First-principles data

| Formula | Case | Functional | Remark | Segregation energy from a substitutional site in bulk Cu (negative if bound) (most stable site) [eV] |
|---|---|---|---|---|
| Mg at the Σ5 (210)[001] symmetric tilt grain boundary in fcc Cu | one solute atom per 0.86 nm² | RPBE | the same calculation in r2SCAN missed its lab check | -0.50 |